First-principles data

NbV3O8 [Pmmm], +1.5% shear strain between [100] and [010] / GGA-PBEsol / density of states N(E) averaged over approximately E_F ± 0.4 eV 0.546 states/eV per atom / spin polarisation in the vicinity of the Fermi level 79.25 % / maximum local spin moment 1.011 Bohr magnetons / strain energy 0.803 meV per atom / shearing stress (τ) 1.656 GPa
Mo3TaCo12 [R-3m] / SevenNet-0 (machine-learned potential) / lowest q = 0 optical phonon frequency ν_opt (minus sign if imaginary) 64.40 cm⁻¹